DFT results

HCOO on chd-precovered Ru(0001) (1.9 chd/nm²), 1.59 nm² cell, chd: 1,3-cyclohexadiene | optB88-vdW//rev-vdW-DF2 (remark: the same calculation in rev-vdW-DF2 missed its lab check on clean surfaces; the clean surface's cell may differ in width) | E_ads − E_ads(clean surface), positive if weaker -0.09 eV
non-crystalline In–Ga–Zn oxide with [In]:[Ga]:[Zn] = 1:3:6, Ga atom (neighbours O at 1.88, 1.90 and 1.90 Å; H at 2.13 Å; nearest metal Zn at 2.72 Å; 1.7 Å from the defect) with the most spin in its sphere at an O vacancy with one H 2.3 Å away (charge 0; as H on metal; the missing O was bonded to 1 Ga and 2 Zn; the metals nearest to the vacant site are Ga at 1.7 Å, Zn at 1.8 Å, Zn at 2.2 Å, Zn at 2.6 Å and Ga at 3.2 Å) | HSE06 on r²SCAN geometries (remark: a learned potential made the glass; this form is never the stable one in HSE06) | atomic s spin population ρ_s in the PAW sphere 0.122 electrons | atomic p spin population (PAW sphere) 0.107 electrons | d-orbital spin population in the atom's PAW sphere 0.005 electrons
luzonite AlGa3As4, Ru-for-Al substitution (RuAl), an ordered alloy | r²SCAN | distance between Ru and its nearest neighbor As in the +1 charge state 2.38 Å | displacement of Ru from the lattice site in charge state +1 0.01 Å | distance between Ru and its nearest neighbor As in the 0 charge state 2.39 Å | displacement of Ru from the lattice site in charge state 0 0.11 Å | distance between Ru and its nearest neighbor As in the -2 charge state 2.41 Å | displacement of Ru from the lattice site in charge state -2 0.01 Å
NiSi [Pnma], randomly placed Cl atoms on Si sites, 6.2 per 100 lattice sites, or 12% of the Si sites | r²SCAN on PBEsol geometries | rough proportion of the projected density of states (PDOS) at the Fermi energy due to nickel 80 % | rough proportion of the projected density of states (PDOS) at the Fermi energy due to silicon 15 % | rough proportion of the projected density of states (PDOS) at the Fermi energy due to chlorine 4 %
non-crystalline In–Ga–Zn oxide with [In]:[Ga]:[Zn] = 3:1:1, O atom (bonded to 2 In and 1 Ga; 3.19 Å from the defect) at an O vacancy holding two H (charge +2; as one H on metal and a hydroxyl; the missing O was bonded to 3 In and 1 Zn; nearest metals In at 2.1 Å, In at 2.2 Å, Zn at 2.7 Å, In at 2.7 Å and Zn at 2.9 Å) | LAK on r²SCAN geometries (remark: such values missed their lab check; a learned potential made the glass) | ¹⁷O quadrupolar coupling constant C_Q 5.06 MHz
pristine tungsten (100) surface, one impact of a neutral 25 eV He atom, incident along the normal, on a line that passes 1.45 Å from W at the top and 1.35 Å from W 1.5 Å below the top, slab at 0 K, at the moment of the greatest force on the projectile | PBEsol on r²SCAN geometries (remark: not checked against measurements; one trajectory, not a mean) | potential energy change ΔE_pot from the resting slab and far-off projectile 18.76 eV
adsorbate-free Si(001)-(2×1), reaction Si(SiH3)4(g) → Si(SiH3)3* + SiH3* (dissociative adsorption; the two halves go to facing atoms of two dimer rows) at whichever two nearby dimer atoms give the lowest path (bare Si and bare Si), 2.36 nm² cell | rev-vdW-DF2//r²SCAN+rVV10 (remark: r2SCAN+rVV10 missed its lab check on barriers; a barrierless path may exist; a lower path may exist; a spin crossing wasn't calculated; other bonds change too; the saddle covers only part of the step; the saddle may be that of another motion) | activation energy with respect to the adsorbed reactant 0.16 eV | apparent barrier referenced to separated reactants -0.68 eV | ΔE‡_rev 3.14 eV | ΔE‡_overall, largest rise from any state to a subsequent one 0.16 eV
non-crystalline In–Ga–Zn oxide with [In]:[Ga]:[Zn] = 4:1:1, O atom (bonded to 2 In and 1 Ga; 3.36 Å from the defect) at an O vacancy (charge 0; the missing O was bonded to 2 In, 1 Ga and 1 Zn; nearest metals Zn at 1.7 Å, Ga at 2.0 Å, In at 2.4 Å, In at 2.6 Å and Ga at 3.2 Å) | r²SCAN (remark: not checked against measurements; a learned potential made the glass; with the core hole its sign may differ) | initial-state O 1s core-level binding energy shift relative to the O average in the defect-free film 0.15 eV | O 1s binding energy shift in the initial-state approximation, relative to the same atom without the defect 0.23 eV
a-Ga2O3, O atom (bonded to 3 Ga at 1.85 to 1.97 Å), defect-free, quenched sample 5 | HSE06 on r²SCAN geometries (remark: such values missed their lab check; a learned potential made the glass) | ¹⁷O quadrupolar coupling constant C_Q 5.22 MHz
SiH3 adsorbed on the Mo(110) surface with 2.3 preadsorbed Cp ligands per nm², 1.75 nm² cell | rev-vdW-DF2 | shortest adsorbate-to-substrate Si–Mo bond distance 2.49 Å | shortest adsorbate-to-substrate H–Mo bond distance 1.86 Å | max. Si-H bond length (adsorbate) 1.74 Å
reaction Ni(dmap)2* → Ni(CH3N(CH3)CH2C(CH3)O)(dmap)* + H* on Al/Ni-terminated NiAl(110) precovered with 2.4 CH3 per nm², 1.64 nm² cell, dmap: 1-dimethylamino-2-propoxide | harmonic transition-state theory on optB88-vdW//rev-vdW-DF2 (remark: the same calculation in rev-vdW-DF2 missed its lab check on clean surfaces' barriers; may be too fast, as any rise to the separated fragments isn't counted) | log10 of the forward rate coefficient in s⁻¹ at 200 °C -0.6 | log10 of the forward rate coefficient in s⁻¹ at 300 °C 1.8 | log10 of the forward rate coefficient in s⁻¹ at 400 °C 3.5
substitutional Si on the Ti site in an a-HfO2/a-SiO2 stack between TiN(001) electrodes with an excess of 1.7 O per nm², in the electrode's outer plane at interface 1 (with the amorphous HfO2), at a site bonded to 5 N + 1 O, 8.6×10¹³ per cm² | LAK (remark: one site in one model; not checked against measurements) | formation energy at the electrode Fermi level, referenced to Si and hcp Ti 3.76 eV
amorphous In-Ga-Zn oxide (In:Ga:Zn = 3:2:1), Ga atom (bonded to 4 O; 3.48 Å from the defect) at an O vacancy holding one H (charge -1; as H on metal; the missing O was bonded to 1 In, 2 Ga and 1 Zn; nearest metals Ga at 1.8 Å, In at 1.9 Å, Ga at 2.3 Å, Zn at 2.3 Å and Ga at 3.5 Å) | LAK on r²SCAN geometries (remark: such values missed their lab check; a learned potential made the glass; metals trap two of the electrons, and in HSE06 such forms are almost never as stable as charge +1) | gallium-71 quadrupolar coupling C_Q -11.6 MHz
pre-reaction complex for the gas-phase abstraction reaction IrH(PF3)4 + H → Ir(PF3)4 + H2, doublet | ωB97X-D3(BJ) | Ir–H distance (bond broken in the reaction) 1.63 Å | iridium-hydrogen bond order from Mayer analysis for the bond that the reaction breaks 0.72 | hydrogen–hydrogen distance for the bond formed by the reaction 3.06 Å | H–H Mayer bond order (bond formed in the reaction) 0.00
the gas-phase dissociative electron attachment e⁻ + GeH3(hmds) → GeH2(hmds)⁻ + H, hmds: bis(trimethylsilyl)amido | r²SCAN-D4//ωB97X-D3(BJ) (remark: not checked against measurements) | thermochemical reaction threshold ΔE(0 K) 1.45 eV
cubic CdTe, Ta-for-Cd substitution (TaCd), charge +3 | r²SCAN (remark: such values missed their lab check, which had only other elements) | initial-state Te 3d core-level shift (CLS) in binding energy vs. pristine bulk, mean over 4 atoms 2.6 Å from the defect centre 1.21 eV | initial-state Cd 3d core-level shift (CLS) in binding energy vs. pristine bulk, mean over 11 atoms 4.8 Å from the defect centre 0.85 eV